- Hg3ZnS4 [#160]: Stillinger-Weber (force field) bulk modulus 79 GPa
- AgAl [#51]: PET-OMAD-S (machine-learned potential) bulk modulus 100 GPa